Computed values

[HSE] monoclinic ordered Hf₀.₅Zr₀.₅O₂ [Pc], (Ga_Hf–Sr_Hf) defect complex, ordered alloy (remark: the host may rearrange around Ga_Hf–Sr_Hf(-1)): transition level above valence band (-1/-3) = 1.81 eV, transition level below conduction band (-1/-3) = 3.77 eV
[DD-RSH-CAM] trigonal strontium magnesium nitride (SrMg₂N₂) [P3̄m1], Mgᵢ center (remark: further charges may be stable): transition level above valence band (+2/+1) = 3.28 eV, transition level below conduction band (+2/+1) = 0.05 eV, transition level above valence band (+1/0) = 3.32 eV, transition level below conduction band (+1/0) = 0.01 eV
[HSE] rhombohedral calcium tungsten oxide (Ca₃WO₆) [R3̄], C_O center, Wyckoff position 18f (0.03, 0.19, 0.4) (remark: further charges may be stable): transition level above valence band (0/-2) = 3.55 eV, transition level below conduction band (0/-2) = 1.33 eV
[HSE] cubic zinc beryllium telluride (ZnBe₃Te₄) [P4̄3m], Hᵢ center: transition level above valence band (+1/-1) = 0.77 eV, transition level below conduction band (+1/-1) = 1.94 eV
[HSE] rhombohedral SbAsTeSe₂ [R3m], N_Se center, Wyck. 3a, frac. coords. 0 0 0.39: transition level above valence band (0/-1) = 0.00 eV, transition level below conduction band (0/-1) = 0.48 eV
[HSE] rhombohedral AlZnAsS [R3m], V_Zn center (remark: further charges may be stable): transition level above valence band (-1/-2) = 0.91 eV, transition level below conduction band (-1/-2) = 1.36 eV
[DD-RSH-CAM] tetragonal SrLi₂GeS₄ [I4̄2m], Sr_Li center: transition level above valence band (+1/-1) = 3.67 eV, transition level below conduction band (+1/-1) = 0.46 eV
[DD-RSH-CAM] monoclinic GeTa₂O₆ [Cc], W_Ta center, Wyck. 4a, frac. coords. 0.33 0.25 0.03: transition level above valence band (+1/0) = 2.11 eV, transition level below conduction band (+1/0) = 1.74 eV, transition level above valence band (0/-1) = 2.72 eV, transition level below conduction band (0/-1) = 1.13 eV
[r2SCAN with HSE06 band edges] orthorhombic magnesium beryllium oxide (MgBeO₂) [Pna2₁], Al_Mg center: transition level above valence band (+1/0) = 6.43 eV, transition level below conduction band (+1/0) = 0.12 eV
[HSE] defect chalcopyrite ZnGa2Te4 [I-4], Li on Zn's site: transition level above valence band (0/-1) = 0.05 eV, transition level below conduction band (0/-1) = 1.76 eV
[HSE] ferroelectric TaLiO₃, Hᵢ center: transition level above valence band (+1/-1) = 4.69 eV, transition level below conduction band (+1/-1) = 0.72 eV
[r2SCAN+rVV10 with HSE06 band edges] tetragonal Ga₄GeSb₂Te [I4̄2m], N_Te center: transition level above valence band (0/-1) = 0.01 eV, transition level below conduction band (0/-1) = 0.90 eV
[r2SCAN with HSE06 band edges] B-Ta₂O₅ [C2/c], In_Ta center (remark: further charges may be stable): transition level above valence band (-1/-2) = 1.26 eV, transition level below conduction band (-1/-2) = 3.43 eV
[HSE] wurtzite GaN [P6₃mc], N_Ga center: transition level above valence band (+2/+1) = 0.80 eV, transition level below conduction band (+2/+1) = 2.39 eV, transition level above valence band (+1/0) = 2.03 eV, transition level below conduction band (+1/0) = 1.17 eV
[HSE] CaAl4O7 [C2/c], Al vacancy, site 8f at 0.12 0.44 0.74: transition level above valence band (-1/-2) = 2.06 eV, transition level below conduction band (-1/-2) = 3.77 eV, transition level above valence band (-2/-3) = 3.10 eV, transition level below conduction band (-2/-3) = 2.73 eV
[r2SCAN with HSE06 band edges] tetragonal ordered Mg₀.₈Cd₀.₂S [I4̄m2], S_Cd center: transition level above valence band (+2/+1) = 0.35 eV, transition level below conduction band (+2/+1) = 3.38 eV, transition level above valence band (+1/0) = 1.09 eV, transition level below conduction band (+1/0) = 2.65 eV, transition level above valence band (0/-1) = 2.27 eV, transition level below conduction band (0/-1) = 1.46 eV